First-principles data

When bis(ethylcyclopentadienyl)ruthenium adsorbed on a full inhibitor layer of acetic acid (bound by AcOH + OH* → C2H3O2* + H2O; 0.7 per nm²) on methylated a-SiO2 slab modeling SiOCH, bearing 2.8 Si-CH3 groups and 1.4 OH groups per nm² (1.45 nm² cell) is calculated with transition-state theory on ωB97M-V//r2SCAN+rVV10 (remark: not checked against measurements; one patch of a glass that a learned potential made; the slab may have a lower form; with estimated vibrations), the Arrhenius activation energy of molecular desorption at 250 °C is 0.68 eV, the log10 of the first-order rate constant for molecular desorption in s⁻¹ at 150 °C is 10.2, the log10 of the first-order rate constant for molecular desorption in s⁻¹ at 250 °C is 11.7 and the log10 of the first-order rate constant for molecular desorption in s⁻¹ at 350 °C is 12.8.
When tetrakis(dimethylamido)hafnium adsorbed on a full inhibitor layer of butanethiol (bound by BuSH → C4H9* + S* + ½ H2; 2.7 per nm²) on W (110), bare (1.48 nm² cell) is calculated with transition-state theory on r2SCAN+rVV10 (remark: not checked against measurements; with estimated vibrations), the Arrhenius activation energy of molecular desorption at 250 °C is 0.79 eV, the log₁₀ of the Arrhenius prefactor for desorption of the intact molecule, in s⁻¹, at 250 °C is 19.1, the log10 of the first-order rate constant for molecular desorption in s⁻¹ at 150 °C is 9.7, the log10 of the first-order rate constant for molecular desorption in s⁻¹ at 250 °C is 11.5 and the log10 of the first-order rate constant for molecular desorption in s⁻¹ at 350 °C is 12.7.
When tricarbonyl(trimethylenemethane)ruthenium adsorbed on a-Si3N4 with 4.3 NH2/nm² and 4.3 NH/nm² (1.16 nm² cell) is calculated with transition-state theory on HSE06-D3(BJ)//r2SCAN+rVV10 (remark: not checked against measurements; one patch of a glass that a learned potential made; the slab has a lower form), the Arrhenius activation energy of molecular desorption at 250 °C is 0.65 eV, the log10 of the first-order rate constant for molecular desorption in s⁻¹ at 150 °C is 9.3, the log10 of the first-order rate constant for molecular desorption in s⁻¹ at 250 °C is 10.8, the log10 of the first-order rate constant for molecular desorption in s⁻¹ at 350 °C is 11.8 and the log10 of the first-order rate constant for molecular desorption in s⁻¹ at 450 °C is 12.5.
We ran transition-state theory on r2SCAN+rVV10 on butyl(dimethylamino)dimethylsilane adsorbed on a-HfO2 with a surface OH coverage of 6.7 per nm² (1.19 nm² cell) (remark: not checked against measurements; crowded by its periodic images; one patch of a glass that a learned potential made) and found that its Arrhenius activation energy of molecular desorption at 250 °C is 1.28 eV, its log₁₀ of the Arrhenius prefactor for desorption of the intact molecule, in s⁻¹, at 250 °C is 20.4, its log10 of the first-order rate constant for molecular desorption in s⁻¹ at 150 °C is 5.1, its log10 of the first-order rate constant for molecular desorption in s⁻¹ at 250 °C is 8.0, its log10 of the first-order rate constant for molecular desorption in s⁻¹ at 350 °C is 10.0 and its log10 of the first-order rate constant for molecular desorption in s⁻¹ at 450 °C is 11.4.